r2SCAN run on 4H-SiC, Si_{C} defect, 4H polytype, charge +1, nearly C3v symmetry (remark: may depend on the cell's size and k-points) finished: interatomic distance d_Si–Si from the defect Si, averaged over 4 adjacent Si atoms = 2.174 angstrom, total spin magnetic moment = 1 μ_B